CaMg2Se3 (space group P-3m1) (temperature: 300, grain: 20) was studied in r²SCAN+rVV10, where its lattice thermal conductivity along the most conductive direction at 300 K (BTE, r2SCAN) equals 6.39 W m-1 K-1, its direction-averaged phonon thermal conductivity of the isotopically pure crystal at 300 K from the Boltzmann transport equation with r2SCAN equals 6.03 W m-1 K-1, its Γ_4ph/Γ_total of heat-carrying phonons at 300 K (r2SCAN, BTE) equals 11.3 %, its mean free path above which phonons carry half of the heat at 300 K (Boltzmann transport, r²SCAN) equals 19.1 nm, its κph,a (300 K, r2SCAN BTE) equals 5.55 W m-1 K-1 and its κL along b at 300 K (r2SCAN, phonon BTE) equals 5.55 W m-1 K-1.
HgCd2ZnSb4 (space group Pc) (temperature: 300) was studied in DFT (r2SCAN), where its lattice thermal conductivity along the most conductive direction at 300 K (BTE, r2SCAN) equals 0.75 W m-1 K-1, its direction-averaged phonon thermal conductivity of the isotopically pure crystal at 300 K from the Boltzmann transport equation with r2SCAN equals 0.67 W m-1 K-1, its Γ_4ph/Γ_total of heat-carrying phonons at 300 K (r2SCAN, BTE) equals 16.1 %, its mean free path above which phonons carry half of the heat at 300 K (Boltzmann transport, r²SCAN) equals 50.3 nm, its κph,a (300 K, r2SCAN BTE) equals 0.69 W m-1 K-1 and its κL along b at 300 K (r2SCAN, phonon BTE) equals 0.75 W m-1 K-1.
K5AlO4 (space group Pbca) (temperature: 300) was studied in DFT (r2SCAN), where its lattice thermal conductivity along the most conductive direction at 300 K (BTE, r2SCAN) equals 0.93 W m-1 K-1, its direction-averaged phonon thermal conductivity of the isotopically pure crystal at 300 K from the Boltzmann transport equation with r2SCAN equals 0.89 W m-1 K-1, its Γ_4ph/Γ_total of heat-carrying phonons at 300 K (r2SCAN, BTE) equals 12.3 %, its mean free path above which phonons carry half of the heat at 300 K (Boltzmann transport, r²SCAN) equals 13.2 nm, its κph,a (300 K, r2SCAN BTE) equals 0.86 W m-1 K-1 and its κL along b at 300 K (r2SCAN, phonon BTE) equals 0.93 W m-1 K-1.
lithium trisilicate (Li2Si3O7) (space group Cmc2_1) (temperature: 300) was studied in DFT (r2SCAN), where its lattice thermal conductivity along the most conductive direction at 300 K (BTE, r2SCAN) equals 4.53 W m-1 K-1, its direction-averaged phonon thermal conductivity of the isotopically pure crystal at 300 K from the Boltzmann transport equation with r2SCAN equals 3.64 W m-1 K-1, its Γ_4ph/Γ_total of heat-carrying phonons at 300 K (r2SCAN, BTE) equals 25.0 %, its mean free path above which phonons carry half of the heat at 300 K (Boltzmann transport, r²SCAN) equals 10.4 nm, its κph,a (300 K, r2SCAN BTE) equals 3.18 W m-1 K-1 and its κL along b at 300 K (r2SCAN, phonon BTE) equals 3.14 W m-1 K-1.